Calculated properties

Task: estimate the r2SCAN+SOC result for the (11-20) facet of trigonal NbWCN (P3m1) (5.8 Å film).
Answer: work function φ 4.35 eV